DFT results

Compound & Symmetry & Method & Volume [Å³/atom] \\
\hline
cesium yttrium silver telluride CsY$_{2}$Ag$_{3}$Te$_{5}$ & Cmcm, #63 & r²SCAN & 31.7 \\